First-principles data

r²SCAN gives Y4Rh2Ga in R-3m a resistivity times mean free path along worst axis of 19.8 ×10⁻¹⁶ Ω m².